Simulation summary

Q: What does TASK give for N on O's site near the interface of amorphous HfO2 on amorphous In3GaZn2O8 (6.4 Å into the amorphous In3GaZn2O8 from interface 1) (remark: one site in one model; a metastable level in HSE06; the glass itself may hold the carrier; includes a wider rearrangement of the stack; its depth differs with its charge; the same calculation in HSE06 missed its lab check)?
A: The (+4/+3) charge transition level above the a-In$_3$GaZn$_2$O$_8$ VBM is 0.07 eV.

Task: estimate the HSE06 result for interstitial O near the interface of amorphous Al2O3 on amorphous In3GaZn2O8 (1.3 Å into the amorphous Al2O3 from interface 1, bonded to 2 O at charge +2, bonded to 3 Al at charge -2) (remark: one site in one model; one charge is only metastable; the glass itself may hold the carrier; includes a wider rearrangement of the stack; not converged with the cell's size; its depth differs with its charge; this method missed its lab check).
Answer: (+2/+1) charge transition level above the a-In$_3$GaZn$_2$O$_8$ VBM -0.01 eV, CTL (+2/+1) depth below the a-In$_3$GaZn$_2$O$_8$ CBM 2.27 eV, (+2/+1) charge transition level above the a-Al$_2$O$_3$ VBM -0.12 eV and CTL (+2/+1) depth below the a-Al$_2$O$_3$ CBM 5.55 eV